Formula	Symmetry	Case	Functional	Remark	Result
CuIrS2 (copper iridium sulfide)	-	(11-20) slab, about 14 Å thick, orientation given in the ordered crystal's axes, with rhodium in place of the outermost iridium	GGA-PBEsol	-	ionization potential (IP) 5.27 eV
tetragonal Rh5Cu intermetallic	P4/mmm	(101) face, 5.2 Å slab	GGA-PBEsol	-	electron work function 4.87 eV
tetragonal Sc2Ge (scandium germanide)	P4/nmm	-	GGA-PBEsol	-	electronic DOS in a window of about ±0.2 eV centered on the Fermi energy 0.804 states/eV per atom; VRH shear modulus G 53.93 GPa; Hill Young's modulus EH 133.1 GPa; elastic tensor component C11 123.8 GPa; elastic tensor component C12 60.64 GPa; elastic tensor component C13 45.78 GPa
HfZrCN	P4mm	Sn substituting for Zr (next to 2 C and 4 N), 1 in 12	MS-B86bl	-	electronic DOS in a window of about ±0.4 eV centered on the Fermi energy 0.228 states/eV per atom
orthorhombic Sc2MnTeO8	Cmmm	neutral vacant Sc site, calculated in a cell of 24 atoms	AK13	doubtful	calculated largest energy gap near the Fermi level 0.323 eV
NpO2F2	R-3m	sheet, 2 layers	HSE	-	calculated band gap 3.57 eV
irarsite (IrAsS)	P2_13	-	PET-OMAD-S (machine-learned potential)	-	average volume per atom 16.1 Å³/atom
monoclinic CaZr5N6 (calcium zirconium nitride)	C2/m	(010) face, 14.6 Å slab	r2SCAN+SOC	doubtful: it includes the strain energy of another functional's geometry	surface formation energy 3.19 J/m²
trigonal In4AsSb3	P3m1	neutral In-on-Sb antisite defect (site 1 of 3), calculated in a cell of 32 atoms	DFT-LDA	-	electronic DOS in a window of about ±0.4 eV centered on the Fermi energy 0.185 states/eV per atom
orthorhombic CrMnSb2O8	Cmmm	-	GGA-PBEsol	not the ground state	average volume per atom 10.9 Å³/atom
tetragonal manganese distannide (MnSn2)	I4/mcm	substitutional Ru impurity at the Mn site, Ru doping level: 25%	HSE	-	electronic DOS in a window of about ±0.4 eV centered on the Fermi energy 0.413 states/eV per atom; spin polarization near EF -8.90 %; total magnetic moment per cell 11.96 Bohr magnetons; largest atomic spin magnetic moment 4.358 Bohr magnetons
hexagonal MnFe2Ni intermetallic	P-6m2	(11-20) face, 4.9 Å slab	GGA-PBEsol	doubtful: the cells may differ in a second way, such as a distortion that only some of them made, so their differences needn't come from the stated change	largest atomic spin magnetic moment 3.785 Bohr magnetons
rhombohedral uranyl fluoride (UO2F2)	R-3m	atomically thin sheet, thickness of 4 layers	TASK	-	calculated minimum direct energy gap 2.919 eV
tetragonal SrCaCr2O8 (strontium calcium chromium oxide)	I-4m2	(100) face, 7.4 Å slab	PET-MAD-S 1.6 (machine-learned potential)	-	surface formation energy 0.35 J/m²
HfZrBiSb	P-3m1	(11-20) surface, 10.3 Å film	GGA-PBEsol	-	electron work function 4.01 eV
triclinic GaPOS3	P1	-	HSE	-	heat of formation -0.88 eV/atom